Simulation summary

W-Rh-Pt-Ni compound WRhPtNi in I$\bar{4}$m2, point defect Cu$_{Pt}$, 1-in-8 replacement; PBEsol; substitution energy 1.1 eV
Pt3GaO8 in R-3m, Ge substituting for Ga, 1 in 4; r2SCAN+D3(BJ); substitution energy -0.8 eV
rock-salt SnTe in Fm$\bar{3}$m, point defect Bi$_{Te}$, 1-in-16 replacement; r²SCAN (remark: doubtful); substitution energy 1.1 eV
Mg-Pt-Ag-Ga compound MgPtAgGa in F$\bar{4}$3m, point defect Li$_{Mg}$, 1-in-8 replacement; PET-OMat-S (machine-learned potential); substitution energy -0.1 eV